Formula, Space group, Method, Result
BiGd3, "Pm-3m, #221", r2SCAN, volumetric mass density 9.32 g/cm3; energy of cohesion 4.11 eV atom⁻¹; total density of states (TDOS) at E_F 0.81 per eV per atom
Cu2PO4, "I-42m, #121", r2SCAN, formation energy from the elements -1.52 eV atom⁻¹